Crystal; System; Theory; Remark; ⟨d⟩ of the stretching bonds [Å]; Longitudinal Cartesian force constant between the bonded atoms [eV/Å²]
clean Si(111)-2×2 with adatoms; band of the symmetric B-H stretch of BH2 bonded to Si (one mode per cell) at the reacting site after the step BH3(g) → BH2* + H* (at an adatom and the nearest rest atom (bare Si and bare Si)), cell covering 1.5 square nanometres; r2SCAN+rVV10; the product may have lower forms; 1.195; 22.0